Task: estimate the r2SCAN result for the (110) face of NbTiV (P4/nmm) (film thickness 4.5 Å).
Answer: work function 4.4 eV

Q: What does r2SCAN give for substitutional Sn on the In site (Sn_In) (site 1 of 7) in a sheet of ordered In0.875Ga0.125Se0.625S0.375 (sublattice concentration 1/14) (remark: doubtful)?
A: The work function is 4.5 eV.